First-principles data

Within r²SCAN+U, MgNi2O3 [P-3m1] (at 600 K) is found to have a phonon thermal conductivity (κ_ph) of 10 W/mK, a κ_L (isotopically pure) of 10 W/mK, a lattice thermal conductivity κ_L for 100 nm grains of 7.4 W/mK, a lattice thermal diffusivity of 2.4 mm²/s, a heat capacity at constant volume (C_v) of 4.22 MJ/(m³ K) and a heat-capacity-weighted anharmonic phonon linewidth as a percentage of frequency of 2.9.

rhombohedral CuMn₃Sn₂S₈ (copper manganese tin sulfide) [R3m] (at 300 K) was studied in r²SCAN (remark: metallic, and in good metals electrons carry most of the heat; the lattice part leaves out scattering by electrons, so may be too high), where its a-axis lattice thermal conductivity equals 3.2 W/mK, its κ_L along b equals 3.2 W/mK and its κ_L,c equals 3.6 W/mK.

triclinic Mg₄ZrN₄ (magnesium zirconium nitride) [P1̄] (at 600 K) was studied in r²SCAN, where its phonon thermal conductivity (κ_ph) equals 3.4 W/mK, its κ_L (isotopically pure) equals 3.4 W/mK, its lattice thermal conductivity κ_L for 100 nm grains equals 2.8 W/mK, its lattice thermal diffusivity equals 1.1 mm²/s, its heat capacity at constant volume (C_v) equals 2.99 MJ/(m³ K) and its heat-capacity-weighted anharmonic phonon linewidth as a percentage of frequency equals 5.2.

tetragonal ZnNi₂F₆ (zinc nickel fluoride) [P4₂/mnm] (at 600 K) was studied in r²SCAN+U, where its a-axis lattice thermal conductivity equals 4.5 W/mK, its κ_L along b equals 4.5 W/mK and its κ_L,c equals 6.3 W/mK.

monoclinic Sr₂BiInO₆ (strontium bismuth indium oxide) [P2₁/c] (at 600 K) was studied in r²SCAN, where its phonon thermal conductivity (κ_ph) equals 1.9 W/mK, its κ_L (isotopically pure) equals 1.9 W/mK, its lattice thermal conductivity κ_L for 100 nm grains equals 1.7 W/mK, its lattice thermal diffusivity equals 0.70 mm²/s, its heat capacity at constant volume (C_v) equals 2.77 MJ/(m³ K) and its heat-capacity-weighted anharmonic phonon linewidth as a percentage of frequency equals 7.8.

Within r²SCAN+U, CrSbO5 [C2/c] (at 300 K) is found to have a phonon thermal conductivity (κ_ph) of 9.5 W/mK, a κ_L (isotopically pure) of 9.5 W/mK, a lattice thermal conductivity κ_L for 100 nm grains of 6.1 W/mK, a lattice thermal diffusivity of 4.4 mm²/s, a heat capacity at constant volume (C_v) of 2.16 MJ/(m³ K) and a heat-capacity-weighted anharmonic phonon linewidth as a percentage of frequency of 1.7.

Within r²SCAN, Ba3Hf2ZrO9 [P-3m1] (at 600 K) is found to have a phonon thermal conductivity (κ_ph) of 3.0 W/mK, a κ_L (isotopically pure) of 3.0 W/mK, a lattice thermal conductivity κ_L for 100 nm grains of 2.6 W/mK, a lattice thermal diffusivity of 1.1 mm²/s, a heat capacity at constant volume (C_v) of 2.68 MJ/(m³ K) and a heat-capacity-weighted anharmonic phonon linewidth as a percentage of frequency of 5.9.

FrNiCoF6 [Imma] (at 300 K) was studied in r²SCAN+U, where its a-axis lattice thermal conductivity equals 1.5 W/mK, its κ_L along b equals 1.6 W/mK and its κ_L,c equals 1.5 W/mK.

cubic BeTe (beryllium telluride) [F4̄3m] (at 600 K) was studied in r²SCAN, where its phonon thermal conductivity (κ_ph) equals 37 W/mK, its κ_L (isotopically pure) equals 49 W/mK, its lattice thermal conductivity κ_L for 100 nm grains equals 19 W/mK, its lattice thermal diffusivity equals 22 mm²/s, its heat capacity at constant volume (C_v) equals 1.74 MJ/(m³ K) and its heat-capacity-weighted anharmonic phonon linewidth as a percentage of frequency equals 0.77.

orthorhombic Ca₂CdAs₂ (calcium cadmium arsenide) [Cmc2₁] (at 300 K) was studied in r²SCAN+rVV10, where its a-axis lattice thermal conductivity equals 2.7 W/mK, its κ_L along b equals 1.5 W/mK and its κ_L,c equals 1.8 W/mK.

trigonal CoGeTeO₆ [P3̄1c] (at 300 K) was studied in r²SCAN+U, where its phonon thermal conductivity (κ_ph) equals 13 W/mK, its κ_L (isotopically pure) equals 13 W/mK, its lattice thermal conductivity κ_L for 100 nm grains equals 7.8 W/mK, its lattice thermal diffusivity equals 4.7 mm²/s, its heat capacity at constant volume (C_v) equals 2.74 MJ/(m³ K) and its heat-capacity-weighted anharmonic phonon linewidth as a percentage of frequency equals 1.1.

Within r²SCAN, triclinic Ca₃C₃Se [P1] (at 600 K) is found to have a phonon thermal conductivity (κ_ph) of 1.5 W/mK, a κ_L (isotopically pure) of 1.6 W/mK, a lattice thermal conductivity κ_L for 100 nm grains of 1.4 W/mK, a lattice thermal diffusivity of 0.75 mm²/s, a heat capacity at constant volume (C_v) of 2.07 MJ/(m³ K) and a heat-capacity-weighted anharmonic phonon linewidth as a percentage of frequency of 7.0.

Within r²SCAN+U, trigonal MgMnTeO₆ [P3̄1c] (at 600 K) is found to have an a-axis lattice thermal conductivity of 7.6 W/mK, a κ_L along b of 7.6 W/mK and a κ_L,c of 3.1 W/mK.

Within r²SCAN, triclinic Hf₃TiO₈ (hafnium titanium oxide) [P1̄] (at 600 K) is found to have a phonon thermal conductivity (κ_ph) of 2.7 W/mK, a κ_L (isotopically pure) of 2.7 W/mK, a lattice thermal conductivity κ_L for 100 nm grains of 2.5 W/mK, a lattice thermal diffusivity of 0.79 mm²/s, a heat capacity at constant volume (C_v) of 3.43 MJ/(m³ K) and a heat-capacity-weighted anharmonic phonon linewidth as a percentage of frequency of 5.1.

Within r²SCAN, inverse spinel zinc orthostannate [Imma] (at 600 K) is found to have an a-axis lattice thermal conductivity of 5.6 W/mK, a κ_L along b of 7.0 W/mK and a κ_L,c of 5.4 W/mK.

Within r²SCAN, orthorhombic AgCrSnSe₄ (silver chromium tin selenide) [Imma] (at 300 K) is found to have a phonon thermal conductivity (κ_ph) of 3.0 W/mK, a κ_L (isotopically pure) of 3.0 W/mK, a lattice thermal conductivity κ_L for 100 nm grains of 1.7 W/mK, a lattice thermal diffusivity of 1.8 mm²/s, a heat capacity at constant volume (C_v) of 1.65 MJ/(m³ K) and a heat-capacity-weighted anharmonic phonon linewidth as a percentage of frequency of 1.9.

rhombohedral TlErSe₂ (thallium erbium selenide) [R3̄m] (at 600 K) was studied in r²SCAN+rVV10, where its a-axis lattice thermal conductivity equals 0.81 W/mK, its κ_L along b equals 0.81 W/mK and its κ_L,c equals 0.61 W/mK.

Y2MnCrO6 [P21/c] (at 300 K) was studied in r²SCAN+U, where its phonon thermal conductivity (κ_ph) equals 7.5 W/mK, its κ_L (isotopically pure) equals 7.5 W/mK, its lattice thermal conductivity κ_L for 100 nm grains equals 4.9 W/mK, its lattice thermal diffusivity equals 2.6 mm²/s, its heat capacity at constant volume (C_v) equals 2.88 MJ/(m³ K) and its heat-capacity-weighted anharmonic phonon linewidth as a percentage of frequency equals 1.5.

rhombohedral K₄CdP₂ (potassium cadmium phosphide) [R3̄m] (at 300 K) was studied in r²SCAN+rVV10, where its phonon thermal conductivity (κ_ph) equals 1.5 W/mK, its κ_L (isotopically pure) equals 1.5 W/mK, its lattice thermal conductivity κ_L for 100 nm grains equals 1.1 W/mK, its lattice thermal diffusivity equals 1.3 mm²/s, its heat capacity at constant volume (C_v) equals 1.13 MJ/(m³ K) and its heat-capacity-weighted anharmonic phonon linewidth as a percentage of frequency equals 3.9.

trigonal ZnS (zinc sulfide) [P3m1] (at 300 K) was studied in r²SCAN, where its phonon thermal conductivity (κ_ph) equals 30 W/mK, its κ_L (isotopically pure) equals 33 W/mK, its lattice thermal conductivity κ_L for 100 nm grains equals 9.5 W/mK, its lattice thermal diffusivity equals 15 mm²/s, its heat capacity at constant volume (C_v) equals 1.91 MJ/(m³ K) and its heat-capacity-weighted anharmonic phonon linewidth as a percentage of frequency equals 1.8. In experiments on ZnS (sphalerite, F-43m), the thermal conductivity is 26.6 W/(m K).

trigonal BiFePtO₆ (bismuth iron platinum oxide) [P3̄1c] (at 300 K) was studied in r²SCAN+U, where its phonon thermal conductivity (κ_ph) equals 13 W/mK, its κ_L (isotopically pure) equals 13 W/mK, its lattice thermal conductivity κ_L for 100 nm grains equals 7.2 W/mK, its lattice thermal diffusivity equals 4.6 mm²/s, its heat capacity at constant volume (C_v) equals 2.75 MJ/(m³ K) and its heat-capacity-weighted anharmonic phonon linewidth as a percentage of frequency equals 1.2.

Within r²SCAN+U+rVV10, hexagonal MoBr₃ (molybdenum tribromide) [P6₃/mcm] (at 300 K) is found to have an a-axis lattice thermal conductivity of 0.56 W/mK, a κ_L along b of 0.56 W/mK and a κ_L,c of 11 W/mK.

trigonal MgBe₂N₂ (magnesium beryllium nitride) [P3̄m1] (at 300 K) was studied in r²SCAN, where its a-axis lattice thermal conductivity equals 47 W/mK, its κ_L along b equals 47 W/mK and its κ_L,c equals 27 W/mK.

Within r²SCAN, orthorhombic TbCuB₅O₁₀ [Ibam] (at 600 K) is found to have a phonon thermal conductivity (κ_ph) of 3.2 W/mK, a κ_L (isotopically pure) of 3.2 W/mK, a lattice thermal conductivity κ_L for 100 nm grains of 3.0 W/mK, a lattice thermal diffusivity of 0.94 mm²/s, a heat capacity at constant volume (C_v) of 3.39 MJ/(m³ K) and a heat-capacity-weighted anharmonic phonon linewidth as a percentage of frequency of 3.8.

Within r²SCAN, monoclinic SbO(PO₄) [C2/c] (at 300 K) is found to have a phonon thermal conductivity (κ_ph) of 6.8 W/mK, a κ_L (isotopically pure) of 6.8 W/mK, a lattice thermal conductivity κ_L for 100 nm grains of 4.9 W/mK, a lattice thermal diffusivity of 3.2 mm²/s, a heat capacity at constant volume (C_v) of 2.15 MJ/(m³ K) and a heat-capacity-weighted anharmonic phonon linewidth as a percentage of frequency of 1.8.

Within r²SCAN+U, β-NiB₄O₇ (at 600 K) is found to have an a-axis lattice thermal conductivity of 14 W/mK, a κ_L along b of 15 W/mK and a κ_L,c of 16 W/mK.

Ta2Ir2InSb [I-42d] (at 600 K) was studied in r²SCAN, where its a-axis lattice thermal conductivity equals 8.1 W/mK, its κ_L along b equals 8.1 W/mK and its κ_L,c equals 7.3 W/mK.

NaMnSi₂O₆ clinopyroxene (at 600 K) was studied in r²SCAN+U, where its a-axis lattice thermal conductivity equals 3.6 W/mK, its κ_L along b equals 3.8 W/mK and its κ_L,c equals 5.2 W/mK.

Within r²SCAN+U, trigonal MgNiCoF₆ (magnesium nickel cobalt fluoride) [P3̄1c] (at 300 K) is found to have an a-axis lattice thermal conductivity of 8.6 W/mK, a κ_L along b of 8.6 W/mK and a κ_L,c of 7.5 W/mK.

Within r²SCAN, orthorhombic Ca₂NbN₃ (calcium niobium nitride) [Cmc2₁] (at 600 K) is found to have a phonon thermal conductivity (κ_ph) of 7.9 W/mK, a κ_L (isotopically pure) of 7.9 W/mK, a lattice thermal conductivity κ_L for 100 nm grains of 5.5 W/mK, a lattice thermal diffusivity of 3.3 mm²/s, a heat capacity at constant volume (C_v) of 2.38 MJ/(m³ K) and a heat-capacity-weighted anharmonic phonon linewidth as a percentage of frequency of 2.7.

YRhO3 [Pnma] (at 600 K) was studied in r²SCAN, where its a-axis lattice thermal conductivity equals 3.4 W/mK, its κ_L along b equals 2.4 W/mK and its κ_L,c equals 2.1 W/mK.

Within r²SCAN, CeN [Fm-3m] (at 600 K) is found to have a phonon thermal conductivity (κ_ph) of 8.2 W/mK, a κ_L (isotopically pure) of 8.2 W/mK, a lattice thermal conductivity κ_L for 100 nm grains of 5.8 W/mK, a lattice thermal diffusivity of 3.3 mm²/s, a heat capacity at constant volume (C_v) of 2.47 MJ/(m³ K) and a heat-capacity-weighted anharmonic phonon linewidth as a percentage of frequency of 3.3.